{"formula": "Na3LiNp2N6", "sg": "C2/m", "xc": "DFT (r2SCAN)", "splitting of the top two valence bands [eV]": 0.16}
{"formula": "triclinic C9H14F6N3P", "sg": "P-1", "xc": "r2SCAN+rVV10", "splitting of the top two valence bands [eV]": 0.22}
{"formula": "triclinic C16H16N2O3", "sg": "P-1", "xc": "r2SCAN+rVV10", "splitting of the top two valence bands [eV]": 0.04}
{"formula": "orthorhombic Ba2GeS4", "sg": "Ama2", "xc": "r2SCAN+rVV10", "splitting of the top two valence bands [eV]": 0.01}
{"formula": "monoclinic cesium potassium thallium bromide (CsK3Tl2Br6)", "sg": "C2/m", "xc": "r2SCAN+rVV10", "splitting of the top two valence bands [eV]": 0.03}
{"formula": "C11H9Cl2NO6", "sg": "P-1", "xc": "r2SCAN+rVV10", "splitting of the top two valence bands [eV]": 0.04}
{"formula": "cubic lithium scandium sulfide (LiSc5S8)", "sg": "F-43m", "xc": "DFT (r2SCAN)", "splitting of the top two valence bands [eV]": 0.00}
{"formula": "orthorhombic cesium tetrachloroaluminate (CsAlCl4)", "sg": "Pnma", "xc": "r2SCAN+rVV10", "splitting of the top two valence bands [eV]": 0.00}
{"formula": "CsAg3ZrSe4", "sg": "P-43m", "xc": "r2SCAN+rVV10", "splitting of the top two valence bands [eV]": 0.00}
{"formula": "monoclinic thallium calcium magnesium chloride (Tl2CaMgCl6)", "sg": "C2/m", "xc": "r2SCAN+rVV10", "splitting of the top two valence bands [eV]": 0.00}
{"formula": "(NH4)2C4N12", "sg": "C2/m", "xc": "r2SCAN+rVV10", "splitting of the top two valence bands [eV]": 0.74}
{"formula": "monoclinic thallium cerium chloride (Tl3CeCl7)", "sg": "Cm", "xc": "r2SCAN+rVV10", "splitting of the top two valence bands [eV]": 0.00}
{"formula": "monoclinic sodium bromite (NaBrO2)", "sg": "P21/c", "xc": "DFT (r2SCAN)", "splitting of the top two valence bands [eV]": 0.00}
{"formula": "C12H13N3O5", "sg": "P-1", "xc": "r2SCAN+rVV10", "splitting of the top two valence bands [eV]": 0.14}
{"formula": "trigonal CsKTeO3", "sg": "P-3m1", "xc": "DFT (r2SCAN)", "splitting of the top two valence bands [eV]": 0.00}
{"formula": "triclinic C22H16N2O14", "sg": "P-1", "xc": "r2SCAN+rVV10", "splitting of the top two valence bands [eV]": 0.13}